{"formula": "orthorhombic AlHf2Rh6Sc3", "sg": "Immm", "case": "(010) in-plane biaxial strain of -3.6%, no out-of-plane cell relaxation", "xc": "DFT (LDA)", "density of states within about 0.4 eV of the Fermi level [states/eV per atom]": 0.596}
{"formula": "monoclinic platinum monoboride", "sg": "C2/m", "xc": "DFT (r2SCAN)", "density of states within about 0.4 eV of the Fermi level [states/eV per atom]": 0.262}
{"formula": "orthorhombic AlAu4Ba2GaGe2", "sg": "C222", "xc": "DFT (PBEsol)", "density of states within about 0.4 eV of the Fermi level [states/eV per atom]": 0.464, "highest zone-centre vibration of the computed cell [cm⁻¹]": 241.2, "energy of mixing from BaAu2GaGe and BaAu2AlGe in the I-4m2 structure [meV/atom]": -1.183}
{"formula": "Mg2La4TlGaN2", "sg": "I4/mmm", "xc": "r2SCAN+D3(BJ)-ATM+SOC", "density of states within about 0.4 eV of the Fermi level [states/eV per atom]": 0.391}
{"formula": "tetragonal AuLiPt4Rh6", "sg": "I4/mmm", "xc": "DFT (r2SCAN)", "density of states within about 0.4 eV of the Fermi level [states/eV per atom]": 1.349, "shear modulus (Hill average) [GPa]": 97.43, "Young's modulus (Hill average) [GPa]": 255.0, "elastic constant C11 [GPa]": 335.4, "elastic constant C12 [GPa]": 164.3, "elastic constant C13 [GPa]": 177.8}
{"formula": "orthorhombic Ca6In3Ni2Pd", "sg": "Cmmm", "xc": "DFT (PBEsol)", "density of states within about 0.4 eV of the Fermi level [states/eV per atom]": 0.608, "shear modulus (Hill average) [GPa]": 22.98, "Young's modulus (Hill average) [GPa]": 59.22, "highest zone-centre vibration of the computed cell [cm⁻¹]": 211.8, "energy of mixing from Ca2PdIn and Ca2NiIn in the P4/mmm structure [meV/atom]": 2.231, "Poisson's ratio (Hill average)": 0.288}
{"formula": "triclinic AgBr3I3Sr", "sg": "P1", "xc": "DFT (PBEsol)", "density of states within about 0.4 eV of the Fermi level [states/eV per atom]": 0.346, "shear modulus (Hill average) [GPa]": 4.35, "Young's modulus (Hill average) [GPa]": 11.44, "highest zone-centre vibration of the computed cell [cm⁻¹]": 182.8, "Poisson's ratio (Hill average)": 0.315, "longitudinal speed of sound in a polycrystal [km/s]": 1.948}
{"formula": "Cu3Ni3Sn2", "sg": "Fmmm", "xc": "vdW-DF-cx", "density of states within about 0.4 eV of the Fermi level [states/eV per atom]": 0.520}
{"formula": "tetragonal AgFe2Pd3", "sg": "P4/mmm", "xc": "v2-sregTM", "density of states within about 0.4 eV of the Fermi level [states/eV per atom]": 0.735, "spin polarisation near the Fermi level [%]": -58.79, "largest spin moment on one atom [μB]": 3.085}
{"formula": "tetragonal Ag3Ti", "sg": "I4/mmm", "xc": "BEEF-vdW", "density of states within about 0.4 eV of the Fermi level [states/eV per atom]": 0.937, "spin polarisation near the Fermi level [%]": 26.78, "largest spin moment on one atom [μB]": 0.713}
{"formula": "monoclinic Ca4I2STe", "sg": "P2/m", "xc": "LDA (VWN)", "density of states within about 0.4 eV of the Fermi level [states/eV per atom]": 0.512}
{"formula": "trigonal Al3AsN2", "sg": "P3m1", "xc": "r2SCAN-L", "density of states within about 0.4 eV of the Fermi level [states/eV per atom]": 0.126}
{"formula": "orthorhombic AuCuHfZr", "sg": "Cmm2", "xc": "vdW-DF-cx", "density of states within about 0.4 eV of the Fermi level [states/eV per atom]": 0.537}
{"formula": "tetragonal ordered InSb0.5As0.5", "sg": "P4/mmm", "xc": "DFT (r2SCAN)", "density of states within about 0.4 eV of the Fermi level [states/eV per atom]": 0.521, "highest zone-centre vibration of the computed cell [cm⁻¹]": 160.3, "energy of mixing from InAs and InSb in the Fm-3m structure [meV/atom]": 46.87}
{"formula": "orthorhombic FeIr5", "sg": "Cmmm", "xc": "DFT (LDA)", "density of states within about 0.4 eV of the Fermi level [states/eV per atom]": 1.151, "largest spin moment on one atom [μB]": 1.556}
{"formula": "hexagonal Mo2PtReS8", "sg": "P-6m2", "xc": "DFT (LDA)", "density of states within about 0.4 eV of the Fermi level [states/eV per atom]": 0.487, "largest spin moment on one atom [μB]": 0.000}
{"formula": "rhombohedral C2Sc3Y", "sg": "R-3m", "xc": "DFT (r2SCAN)", "density of states within about 0.4 eV of the Fermi level [states/eV per atom]": 0.671, "highest zone-centre vibration of the computed cell [cm⁻¹]": 568.4, "energy of mixing from Y2C and Sc2C in the R-3m structure [meV/atom]": 19.82}
{"formula": "monoclinic AlO4W", "sg": "P21/c", "xc": "SCAN", "density of states within about 0.4 eV of the Fermi level [states/eV per atom]": 0.458}
{"formula": "triclinic Hf3SSeTe4", "sg": "P1", "xc": "rVV10", "density of states within about 0.4 eV of the Fermi level [states/eV per atom]": 0.201, "energy of mixing from Hf3SSe5 and Hf3STe5 in the R3 structure [meV/atom]": 4.238}
{"formula": "monoclinic Au2BaLaSn2", "sg": "C2/m", "xc": "hybrid DFT (HSE06)", "density of states within about 0.4 eV of the Fermi level [states/eV per atom]": 0.356}
{"formula": "ZrMn3CoCu", "sg": "R3m", "xc": "DFT (LDA)", "density of states within about 0.4 eV of the Fermi level [states/eV per atom]": 1.290, "largest spin moment on one atom [μB]": 0.001}
{"formula": "trigonal Ge3Si2Zr", "sg": "P3m1", "xc": "DFT (PBEsol)", "density of states within about 0.4 eV of the Fermi level [states/eV per atom]": 0.460}
{"formula": "InScO2", "sg": "C2/m", "xc": "DFT (PBEsol)", "density of states within about 0.4 eV of the Fermi level [states/eV per atom]": 0.314, "highest zone-centre vibration of the computed cell [cm⁻¹]": 596.0}
{"formula": "B2 PdCu", "sg": "Pm-3m", "xc": "hybrid DFT (HSE06)", "density of states within about 0.4 eV of the Fermi level [states/eV per atom]": 0.381}
{"formula": "trigonal Se3TeVW", "sg": "P3m1", "xc": "r2SCAN+rVV10", "density of states within about 0.4 eV of the Fermi level [states/eV per atom]": 0.233, "spin polarisation near the Fermi level [%]": -14.08, "largest spin moment on one atom [μB]": 1.163}
{"formula": "monoclinic Ge6PbSi2Sn7", "sg": "Pm", "xc": "DFT (r2SCAN)", "density of states within about 0.4 eV of the Fermi level [states/eV per atom]": 0.079, "energy of mixing from Sn7Ge6Si3 and Sn7Ge6Pb3 in the Pm structure [meV/atom]": 16.60}
{"formula": "tetragonal La2OY2", "sg": "P4/mmm", "xc": "LDA (VWN)", "density of states within about 0.4 eV of the Fermi level [states/eV per atom]": 1.044}
{"formula": "tetragonal Ir3Si", "sg": "I4/mcm", "xc": "rSCAN", "density of states within about 0.4 eV of the Fermi level [states/eV per atom]": 0.555}
{"formula": "TiNb2Fe2Pd", "sg": "I4mm", "xc": "hybrid DFT (HSE06)", "density of states within about 0.4 eV of the Fermi level [states/eV per atom]": 0.489}
{"formula": "orthorhombic Al3Ni6TaTi2", "sg": "Immm", "xc": "hybrid DFT (HSE06)", "density of states within about 0.4 eV of the Fermi level [states/eV per atom]": 0.528, "energy of mixing from TiNi2Al and TaNi2Al in the Fm-3m structure [meV/atom]": 4.258}
{"formula": "tetragonal Ca8GeP2Sn", "sg": "I4/mmm", "case": "under an applied pressure of 3 GPa", "xc": "AM05", "density of states within about 0.4 eV of the Fermi level [states/eV per atom]": 0.374}
{"formula": "hexagonal Ni6Si4Ti", "sg": "P-6m2", "xc": "vdW-DF3-opt2", "density of states within about 0.4 eV of the Fermi level [states/eV per atom]": 0.540}